TaRu2Ge (I4/mmm) by GGA-PBEsol -> near-Fermi-level density of states (DOS, window half-width ≈ 0.2 eV) 0.384 states/eV per atom, mean Fermi velocity ⟨v_F⟩ 5.084 10⁵ m/s, Hill shear modulus 77.81 GPa, polycrystalline Young's modulus (Hill) 212.6 GPa, single-crystal elastic constant C11 326.7 GPa, single-crystal elastic constant C12 251.5 GPa